gaseous SiCpMe3, name: (cyclopentadienyl)trimethylsilane
functional: binary-encounter-Bethe (BEB) theory on G0W0 levels//ωB97X-D3(BJ)
remark: not checked against measurements
total ionization cross section at an incident electron energy of 70 eV: 25.7 Å²
total ionization cross section at an incident electron energy of 100 eV: 24.6 Å²
total ionization cross section at an incident electron energy of 200 eV: 19.1 Å²
total ionization cross section at an incident electron energy of 500 eV: 11.0 Å²
total ionization cross section at an incident electron energy of 1000 eV: 6.60 Å²

reaction Al(dmap)I* → Al(dmap)* + I* on Al-terminated Ni2Al3(10-11), dmap: 1-dimethylamino-2-propoxide
functional: rev-vdW-DF2
remark: this method missed its lab check
E<sub>a</sub> from the adsorbed reactant: 0.26 eV

amorphous gallium zinc oxide with an atomic Ga:Zn ratio of 5:1, O atom (bonded to 3 Ga at 1.88 to 1.96 Å), no defects, quench #5
functional: LAK on r2SCAN geometries
remark: such values missed their lab check; a learned potential made the glass
¹⁷O quadrupolar coupling constant C_Q: 5.40 MHz

a bilayer of PtSSe (S-Pt-Se from the bottom) on PtS2 in AbC CbA stacking, sites lettered from the bottom, anions in capitals, strained to a common lattice
functional: optB86b-vdW
remark: not checked against measurements; sensitive to the choice of valence shells
total energy relative to the AbC AcB stacking: 118.26 meV per unit cell
interlayer distance between facing atomic planes: 3.634 Å

Rh interstitial in a-AlN, charge state q = 0, arithmetic mean over cells
functional: DD-PBE0 on r2SCAN geometries
remark: not checked against measurements; a learned potential made the glass
activation barrier for moving 10 Å from the ground-state site: 3.23 eV

hydroxylated m-ZrO<sub>2</sub>(-111) slab with 4.5 bridge-bonded OH per nm² of surface, Si atom (bonded to 4 F, and to 2 O of the surface) of intact adsorbed SiF4, surface coverage 0.75 nm⁻²
functional: PBEsol ΔSCF on r2SCAN+rVV10 geometries
remark: not checked against measurements; a bond of the surface opens
ΔBE(Si 2p3/2) vs. gas-phase SiF<sub>4</sub> (reference Si bonded to 4 F): -3.94 eV

the reaction HI* + Cl* → HCl* + I* on Ir(111) precovered with 7.8 Cl per nm², 1.03 nm² cell
functional: rev-vdW-DF2
remark: not checked against measurements; the layer rearranges into a higher form than its reference, and a lower one may exist; the search may have missed a lower arrangement of the layer
Δ<sub>r</sub>E for separately adsorbed species: -0.79 eV

adsorbed Fe cluster of size n = 6 on Ag(111), unreacted adsorbed state
functional: r2SCAN+rVV10
remark: this method missed its lab check
energy of the heaped or upright form relative to the flat-lying form: -0.52 eV

β-phase Ga<sub>2</sub>O<sub>3</sub> (C2/m) at a doping level of 1.6×10²¹ cm⁻³ (V substituting for 4.17% of the Ga atoms), neutral impurity under periodic boundary conditions, site surrounded by 6 O, site-symmetry group m (C<sub>s</sub>), cell held at the undoped r2SCAN lattice, without spin-orbit coupling
functional: HSE06 on r2SCAN geometries
remark: not checked against measurements
calculated mean energy of the 2nd-lowest spin-majority impurity band within the band gap above the VB edge: 1.67 eV
calculated lower edge of the second-lowest majority-spin in-gap impurity band relative to the valence band maximum: 1.65 eV
calculated maximum energy of the second-lowest majority-spin in-gap impurity band above the VBM: 1.68 eV
filling of the second-lowest majority-spin impurity band in the gap: 100 %
percentage of the second-lowest majority-spin gap impurity band residing on the V atom: 80 %
share of the second-lowest majority-spin intragap impurity band carried by the host atoms adjacent to the V dopant: 13 %

Al(C<sub>2</sub>H<sub>5</sub>)* dissociation to Al* + C<sub>2</sub>H<sub>5</sub>* on the Al-terminated (100) surface of NiAl
functional: rev-vdW-DF2
remark: this method puts whole depositions too far uphill
Δ<sub>r</sub>E for separately adsorbed species: -0.29 eV

gaseous Co(MeCp)(C4H6)⁻, doublet, rearranged, anion of: (butadiene)(methylcyclopentadienyl)cobalt
functional: ωB97X-D3(BJ)
remark: a ground state's spin is unsure
closest Co-C distance: 1.962 Å

Si<sub>2</sub>N<sub>2</sub>O (amorphous, surface groups per nm²: 1.7 NH<sub>2</sub>, 3.4 OH, 3.4 NH), etch step (*O)2Si(OH)2 + H2O(g) → (*O)Si(OH)3 + *OH (H2O breaking the Si-O back bond, with a neighbouring group of the surface as the proton's relay; once the site has reacted with 1 H2O), Si site with initial Si-O bond lengths of 1.60, 1.63, 1.63 and 1.63 Å, cleavage of the 1.63 Å bond, 1.18 nm² surface cell
functional: rev-vdW-DF2//r2SCAN+rVV10
remark: not checked against measurements; its edge-sharing tetrahedra may be unusually reactive; one patch of a glass that a learned potential made; one site of one small amorphous model; the surface is metastable, as it has a lower form
E(product) − E(separated reactants): -0.44 eV

2H-molybdenum(IV) selenide, substitutional Co impurity at the Mo site, atoms exchanged with reservoirs of the pure elements
functional: DFT-HSE06
remark: a hybrid suits this metal reservoir poorly; not checked against measurements
defect formation enthalpy with the Fermi energy at midgap: 3.42 eV
defect charge state q (E<sub>F</sub> at midgap): -1 e
defect formation energy ΔH<sub>D</sub>,q (q = +1, E<sub>F</sub> = E<sub>V</sub>): 3.54 eV
defect formation energy ΔH<sub>D</sub>,q (q = 0, E<sub>F</sub> = E<sub>V</sub>): 3.57 eV
defect formation energy ΔH<sub>D</sub>,q (q = -1, E<sub>F</sub> = E<sub>V</sub>): 4.12 eV
defect formation energy ΔH<sub>D</sub>,q (q = -2, E<sub>F</sub> = E<sub>V</sub>): 5.08 eV

gaseous BCl2(OH), name: dichloro(hydroxy)borane
functional: G0W0@ωB97X-D3(BJ)//ωB97X-D3(BJ)
remark: not checked against measurements
ionization energy of occupied level 9, counted from the highest, degenerate levels grouped: 20.1 eV
ionization energy of occupied level 10, counted from the highest, degenerate levels grouped: 25.7 eV
ionization energy of occupied level 11, counted from the highest, degenerate levels grouped: 26.4 eV
ionization energy of occupied level 12, counted from the highest, degenerate levels grouped: 33.3 eV

SiO<sub>2</sub>(101) (α-cristobalite, single SiOH: 4.9 nm⁻²), Ga atom (bonded to 4 Cl) of intact adsorbed Ga2Cl6, surface coverage 0.61 nm⁻²
functional: r2SCAN on r2SCAN+rVV10 geometries
remark: partly dissociated, with a bond stretched by over 18%
ground-state Bader charge of Ga: 1.60 e
Bader charge on core-ionised Ga, counting the hole's positive charge: 1.89 e
gain in QTAIM electron population of the adsorbate due to the core hole (exaggerates the charge transfer): 0.08

Ge(111) with a full layer of H, one on each top Ge atom, etch step (*Ge)GeBr3 + Br(g) → *Ge• + GeBr4(g) (Br• breaking the last Ge-Ge back bond; once the site has reacted with 2 HBr), in-plane supercell area: 1.25 nm2
functional: RPBE//r2SCAN+rVV10
remark: r2SCAN+rVV10 missed its lab check on barriers; a barrierless path may exist; its electronic state is in doubt; semilocal DFT tends to lower or remove radicals' barriers
barrier height measured from the adsorbed state: 0.49 eV
energy barrier of the back reaction from the adsorbed products: 2.29 eV
overall activation energy with desorption included, taken as the largest climb from any state to a later one: 0.49 eV